First-principles data

ZnGa<sub>6</sub>SnN<sub>8</sub> (space group Pm), Zn<sub>Ga</sub> (q = 0) center (site 5 of 6), supercell size: 32 atoms, reference: pure elements / r2SCAN+D3(BJ) / ΔE<sub>f</sub>: 2.2 eV
SrMg5Zn2 (space group Immm), neutral Zn vacancy, 24-atom cell, from the pure elements / AM05 (remark: doubtful: it includes the strain energy of another functional's geometry) / ΔE<sub>f</sub>: 0.8 eV